Computed values

According to r2SCAN+rVV10, YSbOSe2 in P4/nmm has a ⟨q_Bader⟩(Y) of 2.17 e, a ⟨q_Bader⟩(Sb) of 1.00 e, a ⟨q_Bader⟩(O) of -1.42 e and a ⟨q_Bader⟩(Se) of -0.88 e.
According to DFT-r2SCAN, Zr6PdGe2 (zirconium palladium germanide) in P-62m has a ⟨q_Bader⟩(Zr) of 1.00 e, a ⟨q_Bader⟩(Pd) of -2.21 e and a ⟨q_Bader⟩(Ge) of -1.90 e.
At the DFT-r2SCAN level, Zr2NiP (zirconium nickel phosphide) in P2_1/m shows a ⟨q_Bader⟩(Zr) of 1.49 e, a ⟨q_Bader⟩(Ni) of -1.33 e and a ⟨q_Bader⟩(P) of -1.65 e.
At the r2SCAN+rVV10 level, KLu5S8 (potassium lutetium sulfide) in C2/m shows a ⟨q_Bader⟩(K) of 0.88 e, a ⟨q_Bader⟩(Lu) of 1.97 e and a ⟨q_Bader⟩(S) of -1.34 e.
At the DFT-r2SCAN level, Ta7Nb in I4/mmm shows a ⟨q_Bader⟩(Ta) of -0.03 e and a ⟨q_Bader⟩(Nb) of 0.18 e.
According to r2SCAN+U, TiPO4 in Pnma has a ⟨q_Bader⟩(Ti) of 2.14 e, a ⟨q_Bader⟩(P) of 3.88 e and a ⟨q_Bader⟩(O) of -1.51 e.
At the DFT-r2SCAN level, Y2Sc4Ga3N3 (yttrium scandium gallium nitride) in C2/c shows a ⟨q_Bader⟩(Y) of 1.70 e, a ⟨q_Bader⟩(Sc) of 1.61 e, a ⟨q_Bader⟩(Ga) of -1.30 e and a ⟨q_Bader⟩(N) of -1.97 e.
According to DFT-r2SCAN, K5La4Si4O16F in I-4 has a ⟨q_Bader⟩(K) of 0.84 e, a ⟨q_Bader⟩(La) of 2.24 e, a ⟨q_Bader⟩(Si) of 3.29 e, a ⟨q_Bader⟩(O) of -1.59 e and a ⟨q_Bader⟩(F) of -0.85 e.
According to DFT-r2SCAN, Ce2YbPdPt2Sn3 in Amm2 has a ⟨q_Bader⟩(Ce) of 1.49 e, a ⟨q_Bader⟩(Yb) of 1.45 e, a ⟨q_Bader⟩(Pd) of -1.00 e, a ⟨q_Bader⟩(Pt) of -1.58 e and a ⟨q_Bader⟩(Sn) of -0.09 e.
According to DFT-r2SCAN, the V-Cu-Al compound VCuAl2 in P4/mmm has a ⟨q_Bader⟩(V) of 0.26 e, a ⟨q_Bader⟩(Cu) of -1.33 e and a ⟨q_Bader⟩(Al) of 0.53 e.
At the DFT-r2SCAN level, Sr3Zn4Sn2 in C2/m shows a ⟨q_Bader⟩(Sr) of 1.38 e, a ⟨q_Bader⟩(Zn) of -0.43 e and a ⟨q_Bader⟩(Sn) of -1.20 e.
At the DFT-r2SCAN level, the Sc-Mn-Fe compound Sc2MnFe2 in Pmmn shows a ⟨q_Bader⟩(Sc) of 1.44 e, a ⟨q_Bader⟩(Mn) of -0.48 e and a ⟨q_Bader⟩(Fe) of -1.20 e.
At the r2SCAN+rVV10 level, Cs4V2O3S4 in Pnma shows a ⟨q_Bader⟩(Cs) of 0.83 e, a ⟨q_Bader⟩(V) of 1.93 e, a ⟨q_Bader⟩(O) of -1.04 e and a ⟨q_Bader⟩(S) of -1.02 e.
At the r2SCAN+rVV10 level, AlSbO3 in R-3 shows a ⟨q_Bader⟩(Al) of 2.60 e, a ⟨q_Bader⟩(Sb) of 1.91 e and a ⟨q_Bader⟩(O) of -1.50 e.
At the DFT-r2SCAN level, the Sr-Ag-Sn compound SrAgSn in Pnma shows a ⟨q_Bader⟩(Sr) of 1.37 e, a ⟨q_Bader⟩(Ag) of -0.68 e and a ⟨q_Bader⟩(Sn) of -0.69 e.
According to DFT-r2SCAN, the Th-Pt-Au compound Th4Pt3Au in Imm2 has a ⟨q_Bader⟩(Th) of 1.79 e, a ⟨q_Bader⟩(Pt) of -1.85 e and a ⟨q_Bader⟩(Au) of -1.62 e.
At the DFT-r2SCAN level, the Mn-Ni-Pd compound MnNiPd6 in P4/mmm shows a ⟨q_Bader⟩(Mn) of 0.97 e, a ⟨q_Bader⟩(Ni) of 0.37 e and a ⟨q_Bader⟩(Pd) of -0.22 e.
At the DFT-r2SCAN level, CaHfAs2 (calcium hafnium arsenide) in R-3m shows a ⟨q_Bader⟩(Ca) of 1.41 e, a ⟨q_Bader⟩(Hf) of 1.89 e and a ⟨q_Bader⟩(As) of -1.65 e.
At the DFT-r2SCAN level, the Ti-Mn-Co compound Ti3MnCo2 in P4/mmm shows a ⟨q_Bader⟩(Ti) of 1.27 e, a ⟨q_Bader⟩(Mn) of -1.24 e and a ⟨q_Bader⟩(Co) of -1.28 e.
At the r2SCAN+rVV10 level, NaY2PaSe6 (sodium yttrium protactinium selenide) in R3 shows a ⟨q_Bader⟩(Na) of 0.86 e, a ⟨q_Bader⟩(Y) of 1.98 e, a ⟨q_Bader⟩(Pa) of 2.20 e and a ⟨q_Bader⟩(Se) of -1.17 e.
According to DFT-r2SCAN, the Tm-Ag-Sn compound TmAgSn in P-62m has a ⟨q_Bader⟩(Tm) of 1.55 e, a ⟨q_Bader⟩(Ag) of -0.54 e and a ⟨q_Bader⟩(Sn) of -1.01 e.
At the DFT-r2SCAN level, the Ca-Pd-Cu compound CaPd6Cu6 in Immm shows a ⟨q_Bader⟩(Ca) of 1.41 e, a ⟨q_Bader⟩(Pd) of -0.32 e and a ⟨q_Bader⟩(Cu) of 0.09 e.
According to r2SCAN+rVV10, C14H14Cl2N2OZn in P-1 has a ⟨q_Bader⟩(N) of -1.36 e, a ⟨q_Bader⟩(H) of 0.08 e, a ⟨q_Bader⟩(Zn) of 1.19 e, a ⟨q_Bader⟩(C) of 0.21 e, a ⟨q_Bader⟩(O) of -1.17 e and a ⟨q_Bader⟩(Cl) of -0.68 e.
At the r2SCAN+rVV10 level, K6YbBr8 (potassium ytterbium bromide) in Fm-3m shows a ⟨q_Bader⟩(K) of 0.84 e, a ⟨q_Bader⟩(Yb) of 1.54 e and a ⟨q_Bader⟩(Br) of -0.82 e.